First-principles data

SevenNet-0+D3(BJ) (machine-learned potential) predicts that Sr2OF2 in Cmmm has a cell volume per atom of 17.2 Å^3/atom.
PBE+D3 gives AuCuO in Cmme, orthorhombic (remark: doubtful: it relaxed to a cell whose proportions differ from the given one's by over 8%) a cell volume per atom of 15.6 Å^3/atom.